indium selenide iodide (InSeI) (P3m1, trigonal) | HSE06 with spin-orbit coupling | calculated band gap E$_g$ 0.7 eV
Ga$_5$Si$_9$As$_6$ (P-4m2, tetragonal) | r2SCAN | volumetric mass density 4.05 g/cm³ | E$_{compound}$ − E$_{competing}$ phases 55 meV atom⁻¹ | atomization energy per atom 3.86 eV atom⁻¹ | density of states at the Fermi energy 0.16 per eV per atom
Li$_2$MgCd (F-43m, cubic) | r2SCAN, for the best-conducting or the mean polarisation | lowest plasmon energy (best-conducting or mean polarization) 2.20 eV
HfAuAl (P6$_3$/mmc, hexagonal) | r2SCAN+rVV10 | magnetic moment 0.0 μB/atom